PET-MAD, on structures that it relaxed and DFT didn't predicts that a tetragonal Li4SrO(110) slab (P4/nmm) (remark: on (110), N next to Sr, H to O) has a co-adsorption energy of neighbouring NH3 fragments from a machine-learning interatomic potential at its own optimised geometries of -0.08 eV.
PET-MAD, on structures that it relaxed and DFT didn't gives an orthorhombic LaCo2AsN(112) slab (Cmcm) (remark: on (112), nearest to Co) a co-adsorption energy of neighbouring NH3 fragments from a machine-learning interatomic potential at its own optimised geometries of -0.84 eV.